At the DFT (PBEsol) level, WTi4 [C2/m] shows an E_f of 0.0 eV atom⁻¹.
According to DFT (PBEsol), Rh6PdCu [C2/m] has an E_f of 0.1 eV atom⁻¹.
At the DFT (PBEsol) level, Zr2PdAu3 [P4mm] shows an E_f of -0.7 eV atom⁻¹.
At the DFT (PBEsol) level, Cr3Co7 [C2/m] shows an E_f of 0.0 eV atom⁻¹.